DFT results

Calculations on electrons in tetragonal CZTS in P-42c with r2SCAN+SOC (remark: The undoped crystal's own electrons and holes change the coefficient by 10 μV/K or more up to 10¹⁸ per cm³ at 600 K and up to 10¹⁹ at 900 K, and the second set's often at heavier doping and lower temperature too. Those values hang on the gap, and on giving electrons and holes the same relaxation time. r2SCAN usually makes a gap too narrow. HSE06 gives these bands a gap of 1.28 eV) yield a (S²σ/τ)_max at T = 300 K of 3.7 ×10¹⁰ W/(m K² s), a (S²σ/τ)_max at T = 600 K of 12 ×10¹⁰ W/(m K² s) and a (S²σ/τ)_max at T = 900 K of 23 ×10¹⁰ W/(m K² s).
With DFT (r2SCAN), we obtain for cubic Ba$_{2}$O$_{6}$SeSr in Fm-3m (at 600 K) a lattice thermal conductivity of 1.7 W m⁻¹ K⁻¹, a monoisotopic lattice thermal conductivity of 1.7 W m⁻¹ K⁻¹, a κ$_{ph}$ with boundary scattering for 100 nm grains of 1.6 W m⁻¹ K⁻¹, a thermal diffusivity due to phonons of 0.64 mm²/s, a constant-volume heat capacity of 2.64 MJ/(m³ K) and a C$_{v}$-weighted anharmonic phonon linewidth as % of frequency of 5.8.
Calculations on rhombohedral AuCrF$_{6}$ in R-3 with r2SCAN+U yield a mean on-site interatomic force constant (IFC) for Au of 311 N/m, a mean on-site interatomic force constant (IFC) for Cr of 424 N/m and a mean on-site interatomic force constant (IFC) for F of 123 N/m.
Experiment gives Ga2Se3 (phase not stated) an electronic permittivity of 8.9. With r2SCAN+rVV10 and r2SCAN, we obtain for Ga2Se3 in I41md a Raman shift Δν̃ of the most intense peak of 186 cm⁻¹, an area percentage of the strongest Raman peak of 62, a scattering efficiency of the most intense Raman band of 1800 ×10⁻⁹ per cm per sr, a Raman scattering efficiency integrated over the whole spectrum of 2900 ×10⁻⁹ per cm per sr and a mean optical dielectric constant of 5.59.